Crystal & Symmetry & Case & Functional & Remark & Result \\
\hline
Hf3C2O (100) surface & C2/m & 4.9 Å film & r²SCAN & - & average DOS within approximately ±0.2 eV of the Fermi level 0.483 states/eV per atom \\
SrPtSb (11-20) surface & P-6m2 & 4.5 Å film & HSE06 & doubtful & average DOS within approximately ±0.2 eV of the Fermi level 0.591 states/eV per atom \\
MgCeCu2 & P6_3/mmc & - & PBEsol & - & average DOS within approximately ±0.2 eV of the Fermi level 1.877 states/eV per atom \\
Pt2Ni2Cu5Al & C2 & - & r²SCAN & - & average DOS within approximately ±0.2 eV of the Fermi level 0.517 states/eV per atom \\
D019 Ti3Sn (10-10) surface & - & 10.1 Å film & BEEF-vdW & - & average DOS within approximately ±0.2 eV of the Fermi level 1.509 states/eV per atom \\
NbVMn2 & - & (110) film, about 10 Å thick, with Fe for the outermost Mn & r²SCAN & - & average DOS within approximately ±0.2 eV of the Fermi level 0.594 states/eV per atom \\
BaCa4Zn (110) surface & P4/mmm & 5.4 Å film & LDA & doubtful & average DOS within approximately ±0.2 eV of the Fermi level 1.330 states/eV per atom \\
YRhAu2 & I-4m2 & - & LDA & - & average DOS within approximately ±0.2 eV of the Fermi level 0.400 states/eV per atom; avg. Fermi velocity vF 5.086 10⁵ m/s \\
Ag2Al & Cm & (010) surface, 5.8 Å film & HSE06 & doubtful & average DOS within approximately ±0.2 eV of the Fermi level 0.215 states/eV per atom \\
LaSn & - & (001) film, about 13 Å thick & WC & - & average DOS within approximately ±0.2 eV of the Fermi level 0.825 states/eV per atom \\
SrMg2Rh (001) surface & Cmcm & 4.0 Å film & r2SCAN+SOC & - & average DOS within approximately ±0.2 eV of the Fermi level 0.459 states/eV per atom \\
Pd5Te & Cmmm & - & PBEsol & - & average DOS within approximately ±0.2 eV of the Fermi level 0.712 states/eV per atom; Hill-averaged shear modulus GH 40.33 GPa; E_VRH 112.5 GPa; ν_VRH 0.395; polycrystalline P-wave velocity 4.451 km s⁻¹; isotropic aggregate VS 1.854 km s⁻¹ \\
Ag8Cu & - & (001) film, about 11 Å thick ({311} on the underlying cubic axes), with Au for the outermost Ag & r²SCAN & - & average DOS within approximately ±0.2 eV of the Fermi level 0.260 states/eV per atom \\
Sc2AuGa3 & P3m1 & - & AM05 & - & average DOS within approximately ±0.2 eV of the Fermi level 0.255 states/eV per atom \\
AuAgIn4 & P4/mmm & (101) surface, 11.3 Å film & PBEsol & - & average DOS within approximately ±0.2 eV of the Fermi level 0.475 states/eV per atom \\
Hf2Rh2In (100) surface & P4/mbm & 11.3 Å film & r²SCAN & doubtful & average DOS within approximately ±0.2 eV of the Fermi level 0.474 states/eV per atom \\